Computed values

1. Y2Co5Sb2 in P4/mmm, No. 123: DFT (LDA) total magnetic moment per atom 0.42 Bohr magnetons per atom
2. CaPbF6 in R-3: rev-vdW-DF2 theoretical Eg 2.71 eV
3. PtPd5As in P4/mmm, No. 123, +1.5% (001) biaxial strain: MACE-MPA-0 (machine-learned potential) energy difference ΔE with respect to the unstrained lattice 3.701 meV per atom, average of the two in-plane principal stresses (tension taken as positive) 2.406 GPa
4. VCo3 in P63/mmc, No. 194, (10-10) biaxial strain, ε∥ = -3%, ε⊥ = 0: DFT-HSE06 N(E) within ~0.4 eV of EF 0.321 states/eV per atom, energy difference ΔE with respect to the unstrained lattice 44.63 meV per atom, average of the two in-plane principal stresses (tension taken as positive) -24.78 GPa
5. Li2MgY3S6 in C2/m, +1.5% shear strain between [001] and [010]: r2SCAN+SOC N(E) within ~0.4 eV of EF 0.228 states/eV per atom
6. TiTaMoCo in Imm2, No. 44: DFT-PBEsol Hill-averaged Poisson ratio 0.353, isotropic aggregate VP 5.200 km s⁻¹, shear sound speed (polycrystalline) 2.476 km s⁻¹, Debye characteristic temperature from elastic data 338.5 K
7. Cs4IrS4 in C2/m: PBEsol+SOC (remark: not the ground state) total magnetic moment per atom 0.30 Bohr magnetons per atom
8. CsSrCaO6Br in R3: DFT-HSE06 (remark: doubtful) mh* (harmonic average over directions) 3.676 m0
9. In4Al3P5As2 in R3m, No. 160: DFT-HSE06 mean atomic volume 24.0 Å^3/atom
10. Mn2PtPdNi2 in P4/mmm: PET-OMat-S (machine-learned potential) formation enthalpy -0.11 eV atom⁻¹
11. Sn2SeTe in Pmn21, +0.8% uniaxial strain along [100]: rev-vdW-DF2 mean atomic volume 30.0 Å^3/atom
12. Sr2FeCrSe6 in Fm-3m: DFT (LDA) N(E) within ~0.2 eV of EF 0.948 states/eV per atom, spin polarization near EF 13.62 %, maximum spin magnetic moment on a single atom 2.558 μB